Calculated properties

According to r2SCAN, AsC2GaHf4 (P-6m2) has a zz component of the As electric-field-gradient tensor in its principal axis system of -2.81 ×10²¹ V/m², a (Vxx − Vyy)/Vzz at the As site of 0.00, an abs(CQ) for As of 21.1 MHz and a highest-frequency As NQR line of 10.6 MHz.

At the r2SCAN level, TlEuMo2O8 (P4/nnc) shows a zz component of the O electric-field-gradient tensor in its principal axis system of -2.46 ×10²¹ V/m², a (Vxx − Vyy)/Vzz at the O site of 0.82, an abs(CQ) for O of 1.52 MHz and a highest-frequency O NQR line of 0.415 MHz.

At the r2SCAN level, Cl4Cu2LiNa (I-42m) shows a zz component of the Cl electric-field-gradient tensor in its principal axis system of 6.78 ×10²¹ V/m², a (Vxx − Vyy)/Vzz at the Cl site of 0.83, an abs(CQ) for Cl of 13.4 MHz and a highest-frequency Cl NQR line of 7.42 MHz.

At the r2SCAN level, InPdSn (Fmmm) shows a zz component of the Pd electric-field-gradient tensor in its principal axis system of -5.00 ×10²¹ V/m², a (Vxx − Vyy)/Vzz at the Pd site of 0.21, an abs(CQ) for Pd of 79.8 MHz, a highest-frequency Pd NQR line of 23.7 MHz, a zz component of the In electric-field-gradient tensor in its principal axis system of -5.74 ×10²¹ V/m² and a (Vxx − Vyy)/Vzz at the In site of 0.42.

At the r2SCAN+rVV10 level, AsSn3 (Pmm2) shows a zz component of the As electric-field-gradient tensor in its principal axis system of 2.87 ×10²¹ V/m², a (Vxx − Vyy)/Vzz at the As site of 0.64, an abs(CQ) for As of 21.6 MHz and a highest-frequency As NQR line of 11.5 MHz.

According to r2SCAN, HfP2Yb (R-3m) has a zz component of the Hf electric-field-gradient tensor in its principal axis system of -4.33 ×10²¹ V/m², a (Vxx − Vyy)/Vzz at the Hf site of 0.00, an abs(CQ) for Hf of 353 MHz, a highest-frequency Hf NQR line of 75.6 MHz, a zz component of the P electric-field-gradient tensor in its principal axis system of -0.31 ×10²¹ V/m² and a (Vxx − Vyy)/Vzz at the P site of 0.00.

According to r2SCAN, Mg14NbZn (P-6m2) has a zz component of the Nb electric-field-gradient tensor in its principal axis system of 0.52 ×10²¹ V/m², a (Vxx − Vyy)/Vzz at the Nb site of 0.27, an abs(CQ) for Nb of 4.03 MHz and a highest-frequency Nb NQR line of 0.668 MHz.

According to r2SCAN, FeNb4S8 (P6_3/mmc) has a zz component of the Fe electric-field-gradient tensor in its principal axis system of -6.63 ×10²¹ V/m² and a (Vxx − Vyy)/Vzz at the Fe site of 0.05.

According to r2SCAN, Ba2BiO5Zn (Cmc2_1) has a zz component of the Bi electric-field-gradient tensor in its principal axis system of -20.0 ×10²¹ V/m², a (Vxx − Vyy)/Vzz at the Bi site of 0.90, an abs(CQ) for Bi of 204 MHz, a highest-frequency Bi NQR line of 31.6 MHz, a zz component of the Zn electric-field-gradient tensor in its principal axis system of 11.0 ×10²¹ V/m² and a (Vxx − Vyy)/Vzz at the Zn site of 0.19.

According to r2SCAN, Ca3Co4Si4 (I-43m) has a zz component of the Ca electric-field-gradient tensor in its principal axis system of -6.87 ×10²¹ V/m², a (Vxx − Vyy)/Vzz at the Ca site of 0.00, an abs(CQ) for Ca of 6.78 MHz, a highest-frequency Ca NQR line of 1.45 MHz, a zz component of the Co electric-field-gradient tensor in its principal axis system of -1.05 ×10²¹ V/m² and a (Vxx − Vyy)/Vzz at the Co site of 0.00.

At the r2SCAN+U level, Cr2GdK2O8Rb (C2) shows a zz component of the Cr electric-field-gradient tensor in its principal axis system of 6.83 ×10²¹ V/m², a (Vxx − Vyy)/Vzz at the Cr site of 0.84, an abs(CQ) for Cr of 24.8 MHz and a highest-frequency Cr NQR line of 13.8 MHz.

According to r2SCAN, Co2InNNi (P4/mmm) has a zz component of the Co electric-field-gradient tensor in its principal axis system of 1.70 ×10²¹ V/m², a (Vxx − Vyy)/Vzz at the Co site of 0.79, an abs(CQ) for Co of 17.2 MHz, a highest-frequency Co NQR line of 3.45 MHz, a zz component of the Ni electric-field-gradient tensor in its principal axis system of 3.75 ×10²¹ V/m² and a (Vxx − Vyy)/Vzz at the Ni site of 0.00.

At the r2SCAN level, GeSb2Ti5 (I4/mcm) shows a zz component of the Ge electric-field-gradient tensor in its principal axis system of 10.5 ×10²¹ V/m², a (Vxx − Vyy)/Vzz at the Ge site of 0.00, an abs(CQ) for Ge of 49.6 MHz, a highest-frequency Ge NQR line of 8.26 MHz, a zz component of the Sb electric-field-gradient tensor in its principal axis system of 13.2 ×10²¹ V/m² and a (Vxx − Vyy)/Vzz at the Sb site of 0.71.

According to r2SCAN, Ge2PtY3Zn3 (P-62m) has a zz component of the Y electric-field-gradient tensor in its principal axis system of 1.81 ×10²¹ V/m², a (Vxx − Vyy)/Vzz at the Y site of 0.79, a zz component of the Zn electric-field-gradient tensor in its principal axis system of -5.00 ×10²¹ V/m², a (Vxx − Vyy)/Vzz at the Zn site of 0.56, an abs(CQ) for Zn of 14.8 MHz and a highest-frequency Zn NQR line of 4.20 MHz.

At the r2SCAN+rVV10 level, C16H22CuN4O10 (P-1) shows a zz component of the Cu electric-field-gradient tensor in its principal axis system of -11.0 ×10²¹ V/m², a (Vxx − Vyy)/Vzz at the Cu site of 0.20, an abs(CQ) for Cu of 58.7 MHz and a highest-frequency Cu NQR line of 29.5 MHz.

According to r2SCAN+rVV10, BiInSn2S5 (Cmc21) has a zz component of the Bi electric-field-gradient tensor in its principal axis system of 5.97 ×10²¹ V/m², a (Vxx − Vyy)/Vzz at the Bi site of 0.24, an abs(CQ) for Bi of 60.9 MHz, a highest-frequency Bi NQR line of 10.1 MHz, a zz component of the In electric-field-gradient tensor in its principal axis system of 8.53 ×10²¹ V/m² and a (Vxx − Vyy)/Vzz at the In site of 0.96.